DFT results

* tetragonal CaMgSi₂Al (I4̄m2), on the lattice of CaMgGa2Al: DFT (PBEsol) D(E) averaged from about 0.2 eV below to about 0.2 eV above EF 0.362 states/eV per atom, direction-averaged Drude plasma frequency 4.978 eV, ħω_p,ab 3.780 eV, Drude ħω_p (c-axis component) 6.765 eV, directionally averaged resistivity–mean free path product 15.24 10⁻¹⁶ Ω m², ρ0λ within the basal plane 24.70 10⁻¹⁶ Ω m²